Computed values

- (100) IrRhCo2 surface (I-4m2, no. 119), film 3.6 angstroms in thickness: DFT (PBEsol) net magnetization 1.12 μB per atom
- (010) W2Mo2Co surface (Cm, no. 8), film 7.8 angstroms in thickness: DFT (PBEsol) net magnetization 0.18 μB per atom